DFT results

Formula  Space group  Functional  Result
Ca2Sr  Immm, No. 71  r2SCAN  field gradient Vzz (Sr) -0.76 ×10²¹ V/m²; field gradient's asymmetry (Sr) 0.83; quadrupole coupling size (Sr) 5.59 MHz; highest NQR line (Sr) 0.877 MHz; field gradient Vzz (Ca) -0.11 ×10²¹ V/m²; field gradient's asymmetry (Ca) 0.53
K2HgSnTe2Se2  Fmm2  r²SCAN+rVV10  mean Bader charge (K) 0.80 e; mean Bader charge (Hg) 0.29 e; mean Bader charge (Sn) 1.04 e; mean Bader charge (Te) -0.64 e; mean Bader charge (Se) -0.83 e
Ag2La  Cmcm, No. 63  r2SCAN  volume 23.3 Å³ per atom
CeCl8Li2Pu  P2/m, No. 10  r²SCAN+U  magnetisation 0.22 T